Computed values

Q: What does r2SCAN+rVV10 give for KCeCuTe4 (space group P4/nmm)?
A: The quadrupole coupling size (Cu) is 10.2 MHz and the highest NQR line (Cu) is 5.09 MHz.

Q: What does DFT-r2SCAN give for ScMg2TiCu4 (space group P4/mmm)?
A: The energy of formation is -0.14 eV per atom.